DFT results

Calculations on YAsOSe2 (P4/nmm, no. 129) with r2SCAN+rVV10 yield a volume of 20.4 Å³ per atom.

Calculations on Tl6OsF12 (P-1, no. 2) with r²SCAN yield a volume of 19.6 Å³ per atom.